First-principles data

The (10-10) surface of La2Cu3Al [P63/mmc] (9.6 Å film) was studied in HSE, where its electronic DOS in a window of about ±0.2 eV centered on the Fermi energy equals 0.518 states/eV per atom.

Within r2SCAN+SOC, the (100) face of SrRhGa [P4/nmm] (4.4 Å thick) (remark: doubtful) is found to have an electronic DOS in a window of about ±0.2 eV centered on the Fermi energy of 0.639 states/eV per atom.